Simulation summary

calcium diazenide (space group Immm, orthorhombic)
functional: r²SCAN
formation enthalpy: -0.61 eV atom⁻¹

rocksalt zirconium carbide (space group Fm-3m, cubic)
functional: phonons alone in PBEsol, at 300 K
electron mean free path at 300 K: 22.2 nm

Rh2PdH2 (space group I4/mmm)
functional: r²SCAN
average volume per atom: 9.5 Å³ per atom

LaFe6Co6B6 (space group R-3m, rhombohedral)
functional: r²SCAN
net magnetization: 1.00 μB/atom

NaSrCoH6 (space group F-43m)
functional: r²SCAN
static k value: 8.0

HgXe3 (space group P63/mmc, hexagonal)
functional: DD-r²SCANH with spin-orbit coupling
calculated energy gap: 6.76 eV

RaVS3 (space group P63/mmc, hexagonal)
functional: r²SCAN
average volume per atom: 23.4 Å³ per atom

Nb4Tc3Pd (space group Im-3m, cubic)
functional: r²SCAN+rVV10
net magnetization: 0.00 μB/atom

BaThAsTe (space group R3m, rhombohedral)
functional: r²SCAN+rVV10
solar-weighted absorptance of a planar surface: 68 %
−ε′/ε″ (800 nm): 0.00

thorium diantimonide (space group P4/nmm, tetragonal)
functional: phonons alone in r²SCAN, at 300 K
electron mean free path at 300 K: 10.0 nm

cubic nickel diphosphide
functional: r²SCAN
highest zone-centre vibrational wavenumber excluding the longitudinal-optical (LO) shift: 495 cm-1
lowest optical phonon frequency: 173 cm-1
root-mean-square vibrational frequency: 323 cm-1

ordered PtTe0.5Se0.5 (space group R3m, rhombohedral)
functional: phonons alone in PBEsol, at 300 K
electron mean free path at 300 K: 7.4 nm

CuScOS (space group P4/nmm, tetragonal)
functional: r²SCAN
formation enthalpy: -2.09 eV atom⁻¹

rhombohedral CaC6
functional: PBEsol with the coupling to phonons
electronic specific heat coefficient γ: 6.25 mJ/(mol K²)

bismuth tantalate (space group C2/c, monoclinic)
functional: r²SCAN
formation enthalpy: -2.39 eV atom⁻¹

ε-titanium hydride (space group I4/mmm, tetragonal)
functional: PBEsol
300 K nanowire resistivity for a square cross section 8 nm on a side: 37.5 μΩ-cm
phonon-limited resistivity–density product at 300 K: 87.6 μΩ cm g/cm³